Compound	System	Functional	Distance between the C-Mo neighbours that the load stretches most (at 0% strain) [Å]	Distance from the center of the largest void to the nearest nucleus at 0% strain [Å]
bcc Mo Σ9(114)[1-10] STGB (interstitial C at the boundary)	carbon at an areal density of one atom per 0.21 nm² of interface, tensile loading normal to the interface at 0 K, transverse lattice held constant, 36-site bicrystal with a minimum width of 4.5 Å and interfaces 14 Å apart, strain based on the impurity-free bicrystal's length	r²SCAN	2.25	1.9